According to DFT (r2SCAN), La₂Sn₂O₇ pyrochlore (uniaxial strain ε = -2% along [001]) has a density of 6.801 g cm⁻³, a mean nearest-neighbor separation of 2.141 Å, a shortest Sn–neighbor distance in the first coordination shell of 2.071 Å, a maximum first-shell Sn–neighbour separation r_max of 2.086 Å and an avg. transverse strain εT of 0.620 %. At the DFT-PBEsol level, TaMnPt₆ (P4/mmm, #123) shows a density of 19.45 g cm⁻³, a mean nearest-neighbor separation of 2.758 Å, a lattice constant a of 5.545 Å, a unit cell dimension c of 3.905 Å and a Pt-site bond length averaged over the 12 nearest neighbours of 2.769 Å. At the DFT-PBEsol level, TiHfCN (R3m) shows a density of 9.757 g cm⁻³, a mean nearest-neighbor separation of 2.186 Å, a lattice constant a of 3.125 Å, a unit cell dimension c of 15.24 Å and a Ti-site bond length averaged over the 6 nearest neighbours of 2.175 Å. At the DFT (r2SCAN) level, CsMg₂Zn₂As₃ (Pmmm, #47) shows a density of 4.454 g cm⁻³, a mean nearest-neighbor separation of 2.713 Å, a lattice constant a of 4.209 Å, a unit cell dimension b of 4.410 Å, a unit cell dimension c of 10.79 Å and a Zn-site bond length averaged over the 4 nearest neighbours of 2.634 Å. According to DFT-PBEsol, V₃Fe₄Ga (Pmmm, #47) has a density of 8.152 g cm⁻³, a mean nearest-neighbor separation of 2.432 Å, a lattice constant a of 2.860 Å, a unit cell dimension b of 3.989 Å, a unit cell dimension c of 7.962 Å and an average first-shell bond length around the Fe site of 2.587 Å. According to DFT-PBEsol, Sr2Mg2ZnHg3Si4 (Pm) has a density of 6.532 g cm⁻³ and a mean nearest-neighbor separation of 2.692 Å. According to DFT (r2SCAN), V2O5 (I4/mmm) has a density of 3.709 g cm⁻³, a mean nearest-neighbor separation of 1.725 Å, a lattice constant a of 19.16 Å, a unit cell dimension c of 3.547 Å and an average first-shell bond length around the V site of 1.858 Å. In the lab, V2O5 (orthorhombic, Pmmn) shows a density of 3.371 g/cm³ (293 K, calculated from X-ray cell). According to DFT (r2SCAN), Ti₄FeCu₃ (P4/mmm, #123) (remark: doubtful) has a density of 6.448 g cm⁻³, a mean nearest-neighbor separation of 2.621 Å, a lattice constant a of 3.039 Å, a unit cell dimension c of 12.21 Å and an average first-shell bond length around the Ti site of 2.743 Å. According to DFT (r2SCAN), BeAg₂SiTe₄ (I4̄2m, #121) has a density of 5.613 g cm⁻³, a mean nearest-neighbor separation of 2.579 Å, a lattice constant a of 5.872 Å, a unit cell dimension c of 13.10 Å and an Ag-site bond length averaged over the 4 nearest neighbours of 2.761 Å. According to r2SCAN+D3(BJ), WHf2S4Se2 (P3m1) has a density of 6.911 g cm⁻³, a mean nearest-neighbor separation of 2.542 Å, a lattice constant a of 3.444 Å, a unit cell dimension c of 19.34 Å and a Hf-site bond length averaged over the 6 nearest neighbours of 2.533 Å. According to DFT-PBEsol, Ti₆CoZn (I4/mmm, #139) has a density of 5.630 g cm⁻³, a mean nearest-neighbor separation of 2.684 Å, a lattice constant a of 4.116 Å, a unit cell dimension c of 14.33 Å and a Zn-site bond length averaged over the 12 nearest neighbours of 2.729 Å. According to HSE06+D3, ordered AlTe₀.₂₅Se₀.₂₅S₀.₅ (P1, #1) has a density of 3.073 g cm⁻³, a mean nearest-neighbor separation of 2.379 Å, a lattice constant a of 7.435 Å, a unit cell dimension b of 7.441 Å, a unit cell dimension c of 8.911 Å and an Al-site bond length averaged over the 4 nearest neighbours of 2.465 Å. According to HSE06+D3, ordered GaTe₀.₆₂₅Se₀.₃₇₅ (Pm, #6) (ordering with Pm symmetry, 47% of pairs unlike) (remark: doubtful: the cell may not be fully relaxed) has a density of 5.234 g cm⁻³ and a unit cell dimension c of 16.81 Å. At the DFT-PBEsol level, GdAg₂Zn (C2/c, #15) shows a density of 9.306 g cm⁻³, a mean nearest-neighbor separation of 2.718 Å, a lattice constant a of 5.295 Å, a unit cell dimension b of 12.86 Å, a unit cell dimension c of 5.246 Å and a cell angle beta (conventional cell) of 118.9 °. At the hybrid DFT (HSE06) level, MgS (P3m1) shows a density of 2.069 g cm⁻³, a mean nearest-neighbor separation of 2.448 Å, a lattice constant a of 4.003 Å, a unit cell dimension c of 32.59 Å and a Mg-site bond length averaged over the 4 nearest neighbours of 2.449 Å. As measured, MgS (cubic, Fm-3m) has a density of 2.68 g/cm³ (298 K). According to hybrid DFT (HSE06), LiGaSnSe₄ (Ama2, #40) has a density of 4.560 g cm⁻³, a mean nearest-neighbor separation of 2.424 Å, a lattice constant a of 8.051 Å, a unit cell dimension b of 8.288 Å and a unit cell dimension c of 11.16 Å. According to DFT-PBEsol, In₂SnF₆ (C2/m, #12) has a density of 4.718 g cm⁻³, a mean nearest-neighbor separation of 2.102 Å, a lattice constant a of 6.862 Å, a unit cell dimension b of 7.603 Å, a unit cell dimension c of 6.654 Å and a cell angle beta (conventional cell) of 110.3 °. According to DFT-PBEsol, Cu2InBi2 (P21/m) has a density of 9.829 g cm⁻³, a mean nearest-neighbor separation of 2.700 Å, a lattice constant a of 5.498 Å, a unit cell dimension b of 4.287 Å, a unit cell dimension c of 9.466 Å and a cell angle beta (conventional cell) of 91.91 °. At the DFT (r2SCAN) level, Sr₃HfZrO₇ (I4mm, #107) shows a density of 6.026 g cm⁻³, a mean nearest-neighbor separation of 2.191 Å, a lattice constant a of 4.118 Å, a unit cell dimension c of 20.95 Å and a Zr-site bond length averaged over the 6 nearest neighbours of 2.071 Å. At the hybrid DFT (HSE06) level, ordered Hg₀.₂₅Cd₀.₇₅Te₀.₂₅Se₀.₇₅ (R3m, #160) shows a density of 6.112 g cm⁻³, a mean nearest-neighbor separation of 2.691 Å, a lattice constant a of 8.854 Å, a unit cell dimension c of 10.83 Å and a Hg-site bond length averaged over the 4 nearest neighbours of 2.722 Å. At the DFT-PBEsol level, AgSmSe₂ (R3̄m, #166) shows a density of 7.422 g cm⁻³, a mean nearest-neighbor separation of 2.853 Å, a lattice constant a of 4.247 Å, a unit cell dimension c of 17.89 Å and an Ag-site bond length averaged over the 6 nearest neighbours of 2.836 Å. At the DFT (r2SCAN) level, Mn4RhPt (F-43m) (remark: not the ground state) shows a density of 11.67 g cm⁻³, a mean nearest-neighbor separation of 2.483 Å, a lattice constant a of 6.655 Å and a Mn-site bond length averaged over the 6 nearest neighbours of 2.353 Å. According to DFT-PBEsol, La₃O (P6₃22, #182) has a density of 6.840 g cm⁻³, a mean nearest-neighbor separation of 2.547 Å, a lattice constant a of 6.430 Å, a unit cell dimension c of 5.868 Å and a La-site bond length averaged over the 2 nearest neighbours of 2.547 Å. According to r2SCAN+rVV10, Ge3Sn2S3Se7 (P3m1) has a density of 5.247 g cm⁻³, a mean nearest-neighbor separation of 2.575 Å, a lattice constant a of 3.641 Å, a unit cell dimension c of 30.45 Å and a Ge-site bond length averaged over the 6 nearest neighbours of 2.528 Å.